First-principles data

tetragonal NaAgGaAlO4 in I-4, No. 82, ordered, space group I-4, 33% unlike pairs by SevenNet-l3i5 (machine-learned potential) -> cell volume per atom 13.4 A^3/atom
TiNb2NiSi4 in Pm, on the lattice of TiW2NiSi4 by DFT-HSE06 -> mean density of states in a window of roughly ±0.2 eV centred on EF 0.252 states/eV per atom